The initial uptake of MoOF4 after the inhibitor acetylacetone (enol) (100 Pa; a full layer wherever it stays) on clean Mo(110) vs. amorphous SiO₂ with 4.1 OH/nm² (P_prec = 10 Pa) was studied in transition-state theory on rev-vdW-DF2//r2SCAN+rVV10 (no better than guessing on published processes) (remark: this method missed its lab check on sticking probabilities; first steps on ideal surfaces, not a film's selectivity; one patch of a glass that a learned potential made; the limits are for a further step that takes 1 s or no time; the slab has a lower form; this approach missed its lab check on selectivity; uptake on Mo(110) is rough), where its lower limit of log10 of the uptake rate on Mo(110) over that on SiO2 (250 °C) equals -12.9, its lower limit of log10 of the uptake rate on Mo(110) over that on SiO2 (400 °C) equals -12.9, its lower limit of log10 of the uptake rate on Mo(110) over that on SiO2 (550 °C) equals -12.8, its upper limit of log10 of the uptake rate on Mo(110) over that on SiO2 (250 °C) equals -6.6, its upper limit of log10 of the uptake rate on Mo(110) over that on SiO2 (400 °C) equals -5.0 and its upper limit of log10 of the uptake rate on Mo(110) over that on SiO2 (550 °C) equals -4.0.